{"formula": "Ca3Ga2O6", "sg": "P21", "case": "gap: HSE06, wavelength: 205, thickness: 500", "xc": "r²SCAN with independent particles and HSE06's gap", "difference in optical absorption threshold between polarizations [eV]": 0.32, "α(205 nm) [per μm]": 13.45, "theoretical maximum solar cell efficiency for a film 500 nm thick [%]": 0.0, "independent-particle electronic dielectric constant": 2.96, "νd": 39.4}
{"formula": "Ca2In3Sn3", "sg": "R-3m", "xc": "r2SCAN", "magnetic moment [μ_B/atom]": 0.00}
{"formula": "BaLa2O4", "sg": "Pnma", "xc": "DD-r²SCANH with spin-orbit coupling", "computed bandgap [eV]": 5.37}
{"formula": "Sr2TaVO6", "sg": "I4/m", "xc": "r²SCAN+U", "magnetic moment [μ_B/atom]": 0.00}
{"formula": "Ag2SiS3", "sg": "Cc", "xc": "r²SCAN+rVV10", "ρ_calc [g/cm^3]": 4.66, "ΔE vs. competing phases [meV per atom]": 1, "cohesive energy [eV/atom]": 3.86, "measured": "Ag2SiS3 (monoclinic, P21/c): density = 4.3988 g/cm³ (calculated from X-ray cell)"}
{"formula": "BaBS3", "sg": "P2_1/c", "xc": "r2SCAN", "volume [Å³ per atom]": 27.2}
{"formula": "UIrSi", "sg": "Pnma", "xc": "r2SCAN", "E_f [eV/atom]": -0.85}
{"formula": "MgCu2-type dysprosium dialuminide", "xc": "r2SCAN", "volume [Å³ per atom]": 20.0}